Computed values

At the r2SCAN level, Cr₄CoNiB₄ [Pmmn] (2:2 superlattice) shows an average distance d_avg from Ni to the 4 nearest atoms of 2.002 Å.